r²SCAN+rVV10 with HSE06 band edges run on HgCd2Te3 [Cmc21], In dopant on a Cd site (In_Cd) finished: transition level above valence band (+1/0) = 1.05 eV, transition level below conduction band (+1/0) = 0.01 eV
r2SCAN meta-GGA run on rock-salt GeSe [Fm-3m], (111) slab, terminated by a half layer of Ge over Se finished: outer atoms move out from slab middle (Ge) = -0.27 Å
r²SCAN+rVV10 run on Pr(HPO3)(H2PO2)·2H2O [P212121], (001) slab, terminated by H over H and H finished: surface energy = 0.2 J/m²
r2SCAN meta-GGA run on Ba0.9Ca0.1MoO4 [I41/a], chemically disordered alloy finished: volume = 16 Å³ per atom
r2SCAN meta-GGA run on Sr2ZnRuO6 [C2/m], (001) surface, ending in half a plane of Zn over O finished: surface energy = 1.1 J/m²
r²SCAN+rVV10 with HSE06 band edges run on ordered CdTe0.75S0.25 [Pmm2], In dopant on a Cd site (In_Cd), lattice site 1a (0 0 0), growth environment most favourable for its incorporation finished: formation energy with Fermi level in mid gap = -0.18 eV
r²SCAN+rVV10 with HSE06 band edges run on AgMg2InTe4 [I-42m], Sn dopant on an In site (Sn_In) finished: zero phonon line (hole capture at charge 0) = 1.20 eV, relaxation energy (hole capture at charge 0) = 0.26 eV, mean phonon energy (hole capture at charge 0) = 19 meV, lower bound on the Huang Rhys factor (hole capture at charge 0) = 13.3, classical barrier to nonradiative capture (hole capture at charge 0) = 0.87 eV, emission peak if radiative (hole capture at charge 0) = 0.94 eV
r²SCAN+rVV10 with HSE06 band edges run on Cd3Se2S [Cc], Se-on-Cd antisite (Se_Cd), lattice site 4a (0.0 0.24 0.51), growth environment most favourable for its incorporation (remark: further charges may be stable) finished: formation energy with Fermi level in mid gap = 1.64 eV